Calculated properties

At the r²SCAN+rVV10 on rev-vdW-DF2 geometries level, an ordered monolayer of the phosphonic acid C12H27O3P (R-PO(OH)2 → RPO3H* + H*, R = dodecyl, H* on a surface anion) on clean (10-10) facet of GaN (4.06 molecules/nm², 2 per cell) (remark: not checked against measurements; protons moved, so the layer isn't quite the equation's product) shows a SAM formation energy per molecule vs the unfunctionalized surface and gas-phase precursor (negative if exothermic) of -5.53 eV.
According to r²SCAN ΔSCF, the O atom (of those within 4 Å) whose 1s level changes most at an O vacancy holding one H (charge -1; with two electrons trapped on metals) in indium zinc oxide (amorphous, 1 In per 2 Zn) (remark: not checked against measurements; a learned potential made the glass; most sites may ionize in a larger cell; some sites include a lasting rearrangement of the glass; most sites are probably less stable than at charge +1) has a dispersion (1 s.d.) of oxygen 1s core-level shifts among 24 sites of 0.44 eV.
According to HSE06 on r²SCAN geometries, Zn2SnO4 (P4122) with Ga on 6.25% of the Zn sites (1.5×10²¹ cm⁻³) (periodic array of neutral dopants, site beside 6 O, at the undoped r2SCAN lattice, site symmetry 2, no spin-orbit coupling) (remark: this method missed its lab check; another form is close in energy, and other methods may prefer it) has a c-axis electron conductivity mass of the pristine host under equivalent rigid-band n-type doping of 0.449 m_0 and an in-plane (⊥ c) electron optical mass for the rigid-band host at equal carrier concentration of 0.457 m_0.
According to rev-vdW-DF2, Ir(hfac)(CO)2 adsorbed on Ir(211) precovered with 2.2 Si per nm² (1.82 nm² cell, hfac: hexafluoroacetylacetonate) has a nearest surface Si distance from adsorbate Ir of 2.38 angstrom, a shortest bond from adsorbate Ir to surface Ir of 2.80 angstrom, a nearest surface Ir distance from adsorbate C of 1.97 angstrom, a nearest surface Si distance from adsorbate O of 1.92 angstrom, a nearest surface Ir distance from adsorbate O of 2.11 angstrom and a longest iridium-carbon bond length in the adsorbate of 1.97 angstrom.
According to r²SCAN+rVV10//rev-vdW-DF2, the reaction SiH3N(CH3)2* → SiH2N(CH3)2* + H* on Si-terminated NiSi2(111) precovered with 7.8 CO per nm² (1.15 nm² cell) (remark: the same calculation in rev-vdW-DF2 missed its lab check on clean surfaces' barriers; the layer has a lower arrangement that the search missed; the layer is metastable; any barrier to entering the layer is left out) has an Ea,app (from the gas-phase reactant) of 0.16 eV.
According to r²SCAN+rVV10, the reaction Si-Si + H2 → Si-H + H-Si of one molecule with one Si-Si bond in amorphous SiOₓ with x = 1.5 (modelled as Si44O66) (at one 2.41 Å bond picked as typical, with the attacked Si bonded to 4 Si, and the leaving Si to 2 O and 2 Si at angles of 102°, 110° and 118° to the bond, in the product) (remark: the glass is a bond-switching model) has a q_Bader(attacked Si) of 0.92 e, a Bader charge of the leaving silicon of 2.36 e, a partial charge (Bader) on the attacking H of the molecule of -0.62 e and an AIM charge on the hydrogen atom being transferred of -0.66 e.
At the HSE06 level, the In_Hf-Zr_Hf complex in monoclinic HfO2 (No. 14) (charge +1, spin 1, about C1 symmetry, nucleus: O with 1 Zr at 2.15 Å, 1 In at 2.20 Å and 1 Hf at 2.28 Å, with the most spin) shows a p-projected spin magnetization within the atom's PAW sphere of 0.674 electrons.
According to r²SCAN on HSE06 geometries, the La_Hf-v_O complex in HfSiO4 (No. 141) (charge 0, spin 1/2, about Cs symmetry, nucleus: O with 1 Si at 1.62 Å and 2 Hf at 2.13 to 2.29 Å, 1.62 Å from the atom with the most spin, mean of 2 alike) (remark: this charge is never the stable one; in a test radical the isotropic part was over 25% off the all-electron value) has an isotropic ¹⁷O hyperfine constant A_iso of -35.4 MHz and a ¹⁷O dipolar hyperfine coupling T (A∥ = a_iso + 2T) of -10.4 MHz.
According to RPBE on r²SCAN+rVV10 geometries, a shorted capacitor of polar (Pca21) Hf0.5Zr0.5O2 (001) between Mo(110) electrodes (8 cation planes thick, ordered alloy, bcc Mo strained to fit the film, abrupt single-domain model, polarization counted from cubic fluorite, with W in place of the metal of the electrode's first plane at its top interface, at the bottom electrode) (remark: the same calculation in r2SCAN+rVV10 missed its lab check; includes any change in the interface's bonding) has a ΔΦB for electrons (P away from electrode − P toward electrode) of -0.04 eV.
At the r²SCAN level, an O atom (bonded to 3 In; 1.51 Å from the defect) at interstitial H (charge +1; as a hydroxyl; nearest metals In at 2.6 Å, In at 2.6 Å, Zn at 2.7 Å, In at 2.8 Å and In at 3.3 Å) in a-InGaZnO (In:Ga:Zn = 10:1:1) (remark: such values missed their lab check; a learned potential made the glass) shows an oxygen-17 quadrupolar coupling C_Q of -3.42 MHz and an electric-field-gradient (EFG) asymmetry η of 0.83.
At the r²SCAN+rVV10 level, SnS-type SnGeSe2 monolayer with upper Ge–Se and lower Sn–Se sublayers, uncharged 180° domain wall (relaxation started from a wall between two rows, 10 cells per pair of walls) (remark: not checked against measurements; the wall may be at a saddle, and functionals differ widely) shows a wall line energy γDW (negative values indicate a preference for stripes) of 106.59 meV/Å, a wall width from the steepest gradient between rows of 3.8 angstrom and a ratio of the peak polar displacement between domain walls to that of the monodomain layer of 0.99.
According to transition-state theory with Eckart tunneling on PW6B95-D3(BJ)//ωB97X-D3(BJ), the gas-phase silylation Rh(MeCp)(chd) + SiH4 → Rh(SiH3)(chd) + MeCpH (MeCpH: 1-methylcyclopentadiene, chd: 1,3-cyclohexadiene) (remark: not checked against measurements; part of the path wasn't followed, so the barrier may be higher; a far lower saddle may exist; another path may be far faster) has a log10 k at 100 °C (high-pressure limit, k in cm³ molecule⁻¹ s⁻¹) of -33.2, a log10 k at 200 °C (high-pressure limit, k in cm³ molecule⁻¹ s⁻¹) of -27.6, a log10 k at 300 °C (high-pressure limit, k in cm³ molecule⁻¹ s⁻¹) of -24.8 and a log10 k at 400 °C (high-pressure limit, k in cm³ molecule⁻¹ s⁻¹) of -22.9.
At the RPBE//r²SCAN+rVV10 level, the reaction GeH4 → GeH3* + H* (dissociative adsorption) on clean Co(0001) (0.84 nm² supercell) (remark: not checked against measurements) shows a reaction energy relative to the separated reactants of -1.03 eV.
According to LDA on r²SCAN+rVV10 geometries, a vacuum-separated Hf0.5Zr0.5O2 (001) slab containing 6 cation planes and constructed from the non-centrosymmetric orthorhombic structure (space group Pca2_1) (polar axis c, Hf and Zr in alternate planes, with 2 × (O replaced by NH) on each face per 26 Å² cell, faces named by its polarization as cut) (remark: not checked against measurements; the film left that phase as it relaxed, and what it became depends on the search; rough, as the bare film leaves this phase) has a ΔE_rxn of the bare slab with NH3, evolving H2O, per O exchanged for NH (negative if exothermic) of 0.923 eV.
At the r²SCAN level, the B_Ge-O_i complex in Ge (at the measured lattice, charge -1, C1 but nearly Cs symmetry, atom: the defect's B, with 1 O and 3 Ge as neighbours) shows a maximum eigenvalue of the atom's 3×3 on-site Hessian block (all other atoms frozen) of 30.5 eV/Å², a second-largest eigenvalue of the single-atom Hessian (all other atoms frozen) of 10.9 eV/Å² and an on-site force constant along the softest direction (all other atoms fixed) of 8.97 eV/Å².
At the HSE06 level, Ti on Si's site next to interstitial O in 4H-SiC (P63mc) (4H polytype, charge -1, spin 1/2, on the quasi-cubic site of Si, about Cs symmetry, nucleus: C with 4 Si at 1.87 to 1.89 Å, 3.5 Å from the atom with the most spin, mean of 2 alike) (remark: this charge is never the stable one; sensitive to the k-mesh) shows a smallest-magnitude principal component of the carbon-13 HFC tensor of 20.0 MHz, a principal ¹³C hyperfine coupling constant of intermediate magnitude of 20.1 MHz, a largest-magnitude principal value of the ¹³C hyperfine tensor of 22.5 MHz and a core contribution to A_iso(¹³C) of 0.28 MHz.